According to r2SCAN+rVV10 on r2SCAN geometries, cleavage through a sheet of Au on Cu sites in the (111) plane of Cu in Fm-3m (4.52 Au per nm² or 1 per 4 primitive cells of the plane, neutral cell, cut between atomic planes 2.06 Å apart) (remark: not checked against measurements) has a relaxed work of separation (both faces together) of 3.30 J/m².
At the r2SCAN with semicore states level, a Ga atom (bonded to 4 O at 1.80 to 1.94 Å) in amorphous In-Ga-Zn-O (In:Ga:Zn = 4:2:3) (defect-free, quenched sample 3) (remark: such values missed their lab check; a learned potential made the glass) shows a quadrupole coupling C_Q of ⁷¹Ga of -24.5 MHz.
At the scalar-relativistic r2SCAN level, an isolated pair of neutral Mg and Al atoms (lowest electronic state found, the interaction energy over the bare nuclei's repulsion) (remark: not checked against measurements) shows a screening function (0.35 Å apart) of 0.162, a screening function (0.4 Å apart) of 0.134, a screening function (0.45 Å apart) of 0.114, a screening function (0.5 Å apart) of 0.0995, a screening function (0.6 Å apart) of 0.0753 and a screening function (0.7 Å apart) of 0.0516.
According to harmonic transition-state theory on r2SCAN+rVV10//rev-vdW-DF2, the bond scission of adsorbed BHCl that gives BCl* and H* on molybdenum (321) (remark: the same calculation in rev-vdW-DF2 missed its lab check on barriers) has a log10 of the forward rate constant in s⁻¹ (200 °C) of 10.4, a log10 of the forward rate constant in s⁻¹ (300 °C) of 10.8, a log10 of the forward rate constant in s⁻¹ (400 °C) of 11.2 and a log10 of the backward rate constant in s⁻¹ (300 °C, per site at unit coverages) of 4.2.
According to r2SCAN+rVV10, a 6-atom Ru cluster on Ti(0001) (lowest form found, unreacted with the surface) (remark: this method missed its lab check; the slab's magnetism may be an artefact) has a binding energy per atom against isolated adatoms (positive if bound) of 0.22 eV, an energy per atom relative to the bulk metal of -0.01 eV, a binding energy per atom against free atoms (positive if bound) of 6.68 eV, an energy to split into adsorbed clusters of 4 and 2 atoms of 0.42 eV and an energy to split into adsorbed clusters of 3 and 3 atoms of 0.49 eV.
According to RPBE, Mg substituting for Al at the Σ3 (112)[1-10] symmetric tilt grain boundary in CsCl-type RuAl (one solute atom per 0.87 nm²) (remark: not checked against measurements) has a segregation energy from a substitutional site in bulk RuAl (negative if bound) (most stable site) of -0.30 eV.
According to PBEsol on HSE06 geometries, B_i in monoclinic hafnium dioxide in P2_1/c (charge 0, spin 1/2, about C1 symmetry) (remark: this charge is never the stable one) has a net spin on all the B atoms of 0.37 electrons, a net spin on all the Hf atoms of 0.31 electrons and a net spin on all the O atoms of 0.32 electrons.
According to r2SCAN-D4//ωB97X-D3(BJ), gas-phase NCO⁺ formation via e⁻ + HfCl3(NCO) → HfCl3 + NCO⁺ + 2e⁻ (remark: not checked against measurements) has a thermochemical threshold energy at 0 K of 17.10 eV.
According to r2SCAN with semicore states, a Zn atom (bonded to 4 O at 1.97 to 2.10 Å) in amorphous In-Ga-Zn-O (In:Ga:Zn = 1:1:4) (defect-free, quenched sample 2) (remark: such values missed their lab check; a learned potential made the glass) has a quadrupole coupling C_Q of ⁶⁷Zn of 21.2 MHz.
According to RPBE, the migration of a lattice Si atom into a neighboring V_Si site in palladium monosilicide in Pnma (3.54 Å jump with fractional vector -0.5, 0, 0.36) (remark: not checked against measurements) has an energy barrier of 1.38 eV.
At the HSE level, Na_i in B-tantalum(V) oxide in C2/c (remark: a lower state may be missing; a further charge may be stable; this method missed its lab check) shows a highest stable charge of 1 e and a lowest stable charge of 0.00 e.
At the PBE0-D3(BJ)//ωB97X-D3(BJ) level, dissociative electron capture by Se(SH) to form Se + SH⁻ in the gas phase (remark: not checked against measurements) shows a thermochemical threshold energy at 0 K of 0.64 eV.
At the transition-state theory on rev-vdW-DF2//r2SCAN+rVV10 level, the reaction O-H* + MoCl5 → O-MoCl4* + HCl at a full inhibitor layer of aniline (bound by aniline + OH* → C6H6N* + H2O; 2.3 per nm²), less one molecule per cell, on hydroxylated monoclinic ZrO2(-111), with 4.5 bridging OH per nm² (1.33 nm² cell, gas at 10 Pa) (remark: not checked against measurements; its electronic state is in doubt; with estimated vibrations) shows a log10 of the net rate per site in s⁻¹, ignoring competing reactions (250 °C) of 4.1, a log10 of the net rate per site in s⁻¹, ignoring competing reactions (400 °C) of 4.1 and a log10 of the net rate per site in s⁻¹, ignoring competing reactions (550 °C) of 4.0.
According to rev-vdW-DF2, SiCl3CH3 adsorbed on Ru/Si-terminated CsCl-type RuSi(110) (remark: this method missed its lab check) has an adsorption energy (negative if bound) of -0.48 eV and a formation energy (against CH4(g), SiH4(g), HCl(g) and H2(g)) of -2.85 eV.
At the ωB97M-V//ωB97X-D3(BJ) level, the gas-phase dissociation CHF2CHF⁻ (in loosely held pieces) → CHF=CHF + F⁻ (parent molecule: 1,2,2-trifluoroethyl radical) (remark: not checked against measurements) shows a dissociation energy at 0 K of 0.94 eV.
At the optB88-vdW//rev-vdW-DF2 level, CpH adsorbed on Ni(111) (remark: the same calculation in rev-vdW-DF2 missed its lab check) shows an adsorption energy (negative if bound) of -1.64 eV and a formation energy (against CH4(g) and H2(g)) of 4.34 eV.
According to DD-RSH-CAM, Ta_Al in YAG (yttrium aluminum garnet) (on the 16a site with 6 O neighbours at a mean 1.92 Å) has a distance from the Ta atom to its nearest neighbour, O (charge -1) of 2.02 Å, a displacement of the Ta atom from the lattice site (charge -1) of 0.24 Å, a distance from the Ta atom to its nearest neighbour, O (charge -2) of 2.11 Å and a displacement of the Ta atom from the lattice site (charge -2) of 0.28 Å.
According to HSE06 on r2SCAN geometries, a Ga atom (neighbours O at 1.83, 1.85, 1.88 and 1.90 Å; nearest metal Ga at 3.05 Å; 4.72 Å from the defect) at an O vacancy (charge +1; the missing O was bonded to 3 Ga; nearest metals Ga at 1.7 Å, Ga at 1.9 Å, Ga at 2.3 Å, In at 3.5 Å and Ga at 3.7 Å) in amorphous ternary oxide containing indium and gallium in a mole ratio of 1 to 5 (remark: not checked against measurements; a learned potential made the glass; this method's Ga and In couplings were 30 to 70% too small in two measured radicals; the isotropic part lacks core polarization; this form is never the stable one in HSE06) has an isotropic ⁶⁹Ga hyperfine coupling of 38.3 MHz, a principal ⁶⁹Ga hyperfine value (smallest in size) of 35.8 MHz, a principal ⁶⁹Ga hyperfine value (middle in size) of 36.0 MHz and a principal ⁶⁹Ga hyperfine value (largest in size) of 42.9 MHz.
At the HSE06-D3(BJ)//r2SCAN+rVV10 level, the etch step *Ti + *OH + HBr(g) → *Ti-Br + H2O(g) (HBr turning OH into H2O) on hydroxylated anatase TiO2(001), with 4.7 terminal OH per nm² (1.28 nm² cell) (remark: not checked against measurements; other bonds change too) shows a reaction energy (from the separated reactants to the separated products, at the best site found) of -0.18 eV.
According to r2SCAN+rVV10 on r2SCAN geometries, Sc interstitial in a-Al2O3 (charge +1, Fermi level at mid-gap, mean over cells' lowest sites) (remark: not checked against measurements; a learned potential made the glass; the glass settled further in some cells; charge or spin leaves the guest in some cells) has a solution energy (against bulk Sc) of -1.49 eV and a solution energy (against a free Sc atom) of -5.68 eV.
At the optB88-vdW//rev-vdW-DF2 level, MoH2Cp2 adsorbed on Si-terminated Mo5Si3(110) (remark: the same calculation in rev-vdW-DF2 missed its lab check on binding energies) shows a harmonic free energy of adsorption at 10 Pa (200 °C) of -0.26 eV, a harmonic free energy of adsorption at 10 Pa (300 °C) of 0.02 eV and a harmonic free energy of adsorption at 10 Pa (400 °C) of 0.30 eV.
At the optB88-vdW//rev-vdW-DF2 level, the reaction C2H2* → 2 CH* on Si-terminated NbSi2(10-12) (remark: the same calculation in rev-vdW-DF2 missed its lab check) shows an activation barrier from the adsorbed reactant of 0.82 eV and an energy of the transition state relative to the gas-phase reactant of -1.79 eV.
According to DD-PBE0, H interstitial in amorphous Ga-Zn-O (Ga:Zn = 5:1) (174-atom sample no. 3, Fermi level at the conduction band minimum, against ½H2) (remark: a learned potential made the glass; not checked against measurements) has a formation energy at the most stable site (charge +1) of 0.16 eV and a formation energy at the most stable site (charge -1, counting only the hydride at -1) of -0.49 eV.
According to r2SCAN+rVV10, layered hexagonal (held flat) Al0.75Sc0.25N with Mg on 18.8% of the cation sites and compensating vacancies on 6.25% of the N sites (stress-free, one quasi-random Al27Sc12Mg9N45 cell) has an effective coordination number of N of 4.4 and a mean bond length of N of 2.004 Å.